DFT results

r²SCAN+rVV10//rev-vdW-DF2 gives the reaction Mo(N(CH3)2)2(NH)* → Mo(HN(CH3)2)(N(CH3)2)N* on Mo/N-terminated β-Mo2N(001) (remark: this method puts whole depositions too far uphill) a reaction energy for separately adsorbed reactants and products of 0.48 eV.
rev-vdW-DF2 gives Mo(OH)Cl₄(ads) → MoCl₄(ads) + OH(ads) on Mo(111) (remark: this method puts whole depositions too far uphill) a reaction energy for separately adsorbed reactants and products of 0.15 eV.
RPBE//r²SCAN+rVV10 predicts that the etch step (*Si)2(*SiH)SiH + HCl(g) → (*Si)2SiHCl + *SiH2 (HCl breaking the Si-Si dimer bond; doped with P; P in place of a subsurface Si, two bonds from the site) on H-terminated Si(100)-(2×1) (one H per dimer atom) (1.18 nm² slab model) (remark: not checked against measurements; a state is metallic, and so sensitive to the k-mesh; for very heavy doping, and the dopant's effect is uncertain by about 0.1 eV) has a relative energy of the product (separated reactants = 0) of -0.24 eV.
RPBE//rev-vdW-DF2 gives the reaction SiHCl3* → SiHCl2* + Cl* on Cu(111) (remark: not checked against measurements) a reaction energy for separately adsorbed reactants and products of -0.12 eV.
optB88-vdW//rev-vdW-DF2 gives the reaction Ru(cymene)(chd)* → Ru(cymene)* + chd* on Ru(10-15) (chd: 1,3-cyclohexadiene, cymene: p-cymene) (remark: this method puts whole depositions too far uphill) a reaction energy for separately adsorbed reactants and products of -0.81 eV.
RPBE//rev-vdW-DF2 predicts that the reaction cyclo[CH(Si)CHCHCHCH]* → (Cp)* + Si* on Si-terminated PtSi(011) (axes b < a < c) (remark: not checked against measurements) has a reaction energy for separately adsorbed reactants and products of 0.25 eV.
RPBE//rev-vdW-DF2 predicts that the elementary step CH₃C* → CH₃* + C* on TiN(100) with mixed N/Ti termination (remark: not checked against measurements) has a reaction energy for separately adsorbed reactants and products of 0.81 eV.
ωB97M-V//r²SCAN+rVV10 gives the reaction Ru(tmm)(CO)3 → Ru(tmm)(CO)2* + CO (Ru(tmm)(CO)3 = tricarbonyl(trimethylenemethane)ruthenium) at a full inhibitor layer of CF3COOH (bound by CF3COOH + OH* → C2O2F3* + H2O; 3.4 per nm²) on a-SiO₂ (4.1 OH/nm²) (slab cell with a surface area of 1.45 nm²) (remark: not checked against measurements; one patch of a glass that a learned potential made; the slab has a lower form) a final-state energy with products adsorbed, relative to reactants at infinite separation of 1.07 eV.
rev-vdW-DF2//r²SCAN+rVV10 predicts that the reaction O-H* + butanal → O-(butanal·H)* on a-HfO₂ (6.7 OH/nm²) (slab cell with a surface area of 1.19 nm²) (remark: not checked against measurements; includes a surface proton's move; one patch of a glass that a learned potential made; other bonds change too) has a final-state energy with products adsorbed, relative to reactants at infinite separation of -0.56 eV.
RPBE//r²SCAN+rVV10 gives the etch step XeF2(g) → F (on 1 Ir) + XeF (near the surface, with no covalent bond to it) (XeF2 breaking its Xe-F bond) on adsorbate-free IrO₂(110) (A = 1.20 nm² per surface cell) (remark: not checked against measurements; its electronic state is in doubt) an energy of reaction, separated reactants to product of -1.92 eV.
RPBE//rev-vdW-DF2 predicts that Cl atom transfer from adsorbed SiClCH₂CHCH₂ to the Si-terminated NiSi₂(111) surface, leaving SiCH₂CHCH₂* (remark: not checked against measurements) has a reaction energy for separately adsorbed reactants and products of -0.07 eV.
optB88-vdW//r²SCAN+rVV10 predicts that the reaction F* + MoOCl4 → MoOFCl4* (bound by one of its O in the place of that F) on a-Al₂O₃ with 7.2 F/nm² (slab cell with a surface area of 1.11 nm²) (remark: not checked against measurements; one patch of a glass that a learned potential made; the slab has a lower form) has a final-state energy with products adsorbed, relative to reactants at infinite separation of -0.76 eV.